HSE06-D3//r²SCAN+rVV10 run on MeOH adsorbed on amorphous SiO2 with 2.1 OSiMe3 and 2.1 OH per nm², coverage 0.69 per nm², intact (remark: not checked against measurements; distant slab atoms move, so it may depend on the cell's size; one small patch, and a learned potential made the glass; the surface is metastable, as it has a lower form) finished: adsorption energy, defined as E(adsorbate/surface) − E(surface) − E(free adsorbate) = -0.70 eV